crystal, space group, functional, result
F4MnTl, "C2/c, #15", r2SCAN+U, enthalpy of formation -2.57 eV per atom
B2Ir7Lu3, "I4/mmm, #139", DFT (r2SCAN), enthalpy of formation -0.56 eV per atom
CsAlSeI2, Pnma, DFT (PBE), cell volume per atom 45.4 Å³ per atom
CrPtRb4Se4, "P21, #4", DFT (PBE), magnetic moment per atom 0.00 μ_B/atom
BrCl, P-1, r2SCAN+rVV10, calculated band gap 0.68 eV
NiO6V2, "P-3, #147", DFT (r2SCAN), magnetic moment per atom 0.00 μ_B/atom
GdN3Se, "Pm-3m, #221", DFT (r2SCAN), cell volume per atom 11.3 Å³ per atom
Ag9Gd4In3, "I4/mmm, #139", DFT (r2SCAN), magnetic moment per atom 0.00 μ_B/atom